one Sb adatom on defective free-standing monolayer 1T-PtSe2 (one Pt vacancy), relaxed adsorption configuration, approached from below by r2SCAN+rVV10 (remark: this method missed its lab check) -> z (mid-plane of the sheet = 0) -1.60 Å
gas-phase dissociative electron attachment e⁻ + SiMe3(OH) → SiMe2(OH) + CH3⁻ by ωB97M-V//ωB97X-D3(BJ) (remark: not checked against measurements) -> reaction threshold energy from thermochemistry at 0 K 4.00 eV
cleavage of the Ge–Ge bond in the Ge cluster model GeH2(OH)-GeH3 by aqueous HF2⁻, extra explicit H2O: 3, etchant: 1 mol/L, pathway: direct, no adduct by ωB97M-V/SMD//B3LYP-D4 (remark: this method missed its lab check; the vibrations don't confirm a saddle) -> electronic energy of the first transition state relative to the separated reactants (Ge-F forms and Ge-Ge breaks) 64.4 kJ/mol
wurtzite GaN (space group #186), N–Al defect pair (N_i–Al_Ga), charge +1, spin 1, about Cs symmetry, nucleus: Al with 4 N at 1.85 to 1.90 Å, part of the defect, 2.69 Å from the atom with the most spin by r2SCAN on HSE06 geometries -> ²⁷Al nuclear quadrupole coupling constant (NQCC) 12.9 MHz, local spin population from Voronoi analysis 0.036 electrons
MoBr4* → MoBr3* + Br* on the Mo/Si-terminated (110) surface of tetragonal MoSi2 by rev-vdW-DF2 -> r(Mo···Br) of the scissile bond in the transition structure 3.72 Å, TS imaginary mode frequency with a frozen slab (absolute value) 24 cm-1, Bader charge on the adsorbate in the transition state (net) -1.19 e, ZPE correction to the forward barrier -0.02 eV
tetragonal Al2Cu (space group #140), P interstitial (P_i), p(P2) = 1 bar, compound formation neglected by PBEsol on rescaled r2SCAN geometries (remark: not checked against measurements) -> log10 of the phosphorus solubility (atoms per host atom) at 100 °C -4.1, log10 of the phosphorus solubility (atoms per host atom) at 400 °C -4.2, log10 of the phosphorus solubility (atoms per host atom) at 800 °C -4.2
zinc-blende SiGe (space group F-43m), Cr on Si's site, an ordered alloy, net spin 2 μB at charge 0 and 3 μB at charge -1 by DD-r2SCAN (remark: may be a broken-symmetry spin state; such values missed their lab check) -> E_rel (q = 0, from the q = -1 geometry) 0.13 eV, Huang–Rhys factor for lattice relaxation after the charge-state change -1 → 0, evaluated in charge state 0 10, 1D effective phonon energy ħΩ, charge 0, 0/-1 CCD 13 meV, E_rel (q = -1, from the q = 0 geometry) 0.12 eV, Huang–Rhys factor for lattice relaxation after the charge-state change 0 → -1, evaluated in charge state -1 9.7, 1D effective phonon energy ħΩ, charge -1, 0/-1 CCD 12 meV
the gas-phase reaction SiH3N(CH3)2 → HN(CH3)2 + SiH2 by PBE0-D3(BJ) (remark: not checked against measurements) -> ΔHr(T = 298 K) 280.6 kJ mol⁻¹, ΔrS at 298 K, 1 bar 152 J/(mol K)
α-Al2O3 (space group #167), H–vacancy defect pair (H_i–V_O), charge -1, atom: O with 3 Al at 1.79 to 1.89 Å, 3.9 Å from the defect by DFT (r2SCAN) -> ground-state Bader charge of O -1.65 e, Bader charge difference Δq of O (defective minus pristine crystal) 0.02 e
O in hcp Ru at the symmetric tilt grain boundary with boundary plane (10-12) and rotation axis [1-210], areal solute density 1/0.69 nm⁻² by DFT (PBEsol) (remark: only its sign in r2SCAN was checked against measurements) -> Rice-Wang ΔW_sep per solute, no solute migration to a better surface site after cleavage (< 0 embrittling) -3.35 eV
cubic SiC (3C, F-43m) with 6.25% of the silicon atoms replaced by tellurium (3.0×10²¹ cm⁻³), neutral dopants in a periodic supercell, undoped r2SCAN lattice parameters, without SOC by DFT (r2SCAN) (remark: not checked against measurements; the Fermi level is uncertain) -> electron Fermi energy referenced to the conduction band edge 1.313 eV
β-Si3N4(0001) with NH2 and NH coverages of 6.0 and 6.0 nm⁻², band of the antisymmetric Si-N stretch of NH bonded to two Si (one mode per cell) at the reacting site after the step N-H* + SiMe3Cl → N-SiMe2Cl* + CH4, 1.5 nm² supercell by HSE06-D3(BJ) (remark: not checked against measurements; the product may have lower forms) -> IR intensity per cell with the field normal to the surface 130 km/mol
Σ11 (113)[1-10] symmetric tilt grain boundary in bcc W by DFT (r2SCAN) -> minimum W-W internuclear distance 2.53 Å
single Al adatom at an Si-substituted B-type step of Al(111), with every second edge atom replaced by Si by r2SCAN+rVV10 (remark: the added element's arrangement is assumed) -> relative energy of the lower-edge step site (terrace = 0) -0.700 eV
conversion of adsorbed CHCHCH2O and adsorbed oxygen into adsorbed CCHCH2O and adsorbed OH on Co(0001) by r2SCAN+rVV10//rev-vdW-DF2 (remark: the same calculation in rev-vdW-DF2 missed its lab check) -> ΔE‡ from the separately adsorbed reactants 0.93 eV
Ti(cyclo[CCHCHCHCH])Cl3 adsorbed on Si-terminated C49-TiSi2(021) (axes a < c < b) by r2SCAN+rVV10//rev-vdW-DF2 (remark: the same calculation in rev-vdW-DF2 missed its lab check) -> E_form using solid Ti and CH4, HCl and H2 gases as references 0.62 eV
the gas-phase dissociative ionization e⁻ + CF3CH2CF3 → CF3CH2CF2 + F⁺ + 2 e⁻, parent molecule: 1,1,1,3,3,3-hexafluoropropane by B2GP-PLYP-D3(BJ)//ωB97X-D3(BJ) (remark: this method's mean absolute error is over its lab check's limit) -> reaction threshold energy from thermochemistry at 0 K 22.62 eV
CH2NH2* dissociation to CH2NH* + H* at the (321) surface of molybdenum by RPBE//rev-vdW-DF2 (remark: not checked against measurements) -> ΔE of reaction with adsorbates at infinite separation -0.56 eV
Si–Ge oxidation reaction between HO2⁻ and the SiH2(GeH3)–GeH3 molecular cluster model of SiGe in aqueous solution, extra explicit H2O: 3, etchant: 1 mol/L, reaction type: multistep oxidation by DLPNO-CCSD(T)/CBS//B3LYP-D4 plus ωB97M-V/SMD solvation (remark: this method missed its lab check; ωB97M-V's barriers for Ge and SiGe are far above those from measured etch rates) -> largest free energy barrier at 25 °C measured from the reactants or any preceding minimum 44.7 kJ mol⁻¹, log10 of the per-bond transition state theory rate in s⁻¹ at 25 °C in 1 M etchant 5.0
an isolated pair of neutral Ag and Ir atoms, lowest electronic state found, spin-unrestricted by scalar-relativistic r2SCAN -> twice the total spin projection (2S_z) at 2.2 Å 2, twice the total spin projection (2S_z) at 2.4 Å 2
low-density a-InGaZnO4 model with ρ = 5.24 g·cm⁻³, Zn atom (bonded to 4 O; 3.96 Å from the defect) at an O vacancy holding one H (charge +1; as H on metal; the missing O was bonded to 2 Ga and 1 Zn; nearest metals Ga at 1.7 Å, Zn at 1.8 Å, Ga at 2.8 Å, Zn at 3.4 Å and Ga at 3.7 Å) by DFT (r2SCAN) (remark: such values missed their lab check; a learned potential made the glass; the structure isn't a minimum in HSE06; includes a lasting rearrangement of the glass) -> ⁶⁷Zn quadrupolar coupling constant C_Q 21.8 MHz, asymmetry ηQ of the quadrupole coupling tensor 0.69
Heusler Ni2HfAl (space group Fm-3m) by RPBE (remark: not checked against measurements) -> resistivity–mean free path product, constant-λ approximation 9.67 ×10⁻¹⁶ Ω m²
EtOH adsorbed on hydroxylated monoclinic HfO2(-111), with 2.3 terminal OH, 2.3 bridging OH and 2.3 H2O per nm², adsorbed as the whole molecule, 0.76 per square nanometre by RPA@PBEsol//r2SCAN+rVV10 (remark: not checked against measurements) -> adsorption energy, negative when adsorption is favourable -1.08 eV
dissociation of adsorbed Al(C2H5)Br2 into adsorbed AlBr2 and C2H5 on the Al-terminated Al3Ti(110) surface by rev-vdW-DF2 (remark: this method missed its lab check) -> barrier height from the adsorbed reactant to the transition state 0.35 eV, transition-state energy relative to the gas-phase reactant -1.58 eV